Simulation summary

compound; space group; case; theory; remark; net magnetization [Bohr magnetons per atom]
Co7AgCuSn3; Imm2; -; r2SCAN; -; 0.9
TaMnIr2; P4/mmm; spins 120° spiral; LDA; doubtful; 0.0
Fe6Sc2N; P4/mmm; -; PBEsol+SOC; -; 1.1
Co2Pd2Cu3; Imm2; +2% uniaxial strain along [100]; LDA; -; 0.6
CoNi2Pd; P4/mmm; -; PBEsol+SOC; -; 0.8
ZrVS2Se2; P-6m2; -; PBEsol; -; 0.1
VMo2Se4Te2; P3m1; -; rev-vdW-DF2; -; 0.1
Ta2CoAl4; Cm; -; HSE06; -; 0.3
Pt2NiGa; P4/mmm; -; r2SCAN; -; 0.2
Au6Ni5; Immm; -; PBEsol; doubtful: it relaxed to a cell whose proportions differ from the given one's by over 8%; 0.1
Ba2IrCuO6; I4/m; -; HSE06; doubtful; 0.2
cubic perovskite CaRuO3; -; -; SCAN+rVV10; -; 0.4
Fe3Ni; Cmmm; -; vdW-DF-cx; -; 1.9
Ta5VAu2; P-4m2; -; r2SCAN; -; 0.3
Ta2Mn3Al; Cmmm; +2.4% biaxial strain in the (001) plane; r2SCAN; -; 0.3
TaCo2; Fd-3m; -3% uniaxial strain along [111]; r2SCAN; -; 1.0
ordered VS0.5Se1.5; Pmn21; +3% biaxial strain in the (001) plane, other dimensions held; HSE06; -; 0.4
In3TiSn2O6; C2/m; C2/m order with 67% unlike pairs; r2SCAN; -; 0.1
GdHgGa; P63/mmc; -; LDA; -; 2.4
Sc2MnRu3; P-3m1; -; r2SCAN; -; 0.5
Pt3Au3NiSn; Amm2; on the lattice of Pd3Pt3NiSn; r2SCAN; -; 0.1
CaRuCoO6; P-31m; on the lattice of SrRuCoO6; HSE06; -; 0.2
ErTl3; Pm-3m; -; PBEsol+U; -; 0.0
NiCo4Ge2; R-3m; +1.5% biaxial strain in the (0001) plane, other dimensions held; BEEF-vdW; -; 0.3
NbRuO4; Cmmm; on the lattice of NbGeO4; PBEsol+SOC; -; 0.1
VPtSSe3; P3m1; -; r2SCAN+SOC; -; 0.2
Ni4Ag5; I4/mmm; -; mTASK; -; 0.3
UCo2Ge2; P4/mmm; -; HSE06; -; 0.6
GdI3; -; two-dimensional (2D) nanosheet; EV93; -; 1.8
CsRbCdNiF6; F-43m; spins alternating (111) planes; MS0; -; 0.0
VS; Fm-3m; -; optPBE-vdW; not the ground state; 1.4
Co2AgCu3Al2; R3m; -; r2SCAN; -; 0.4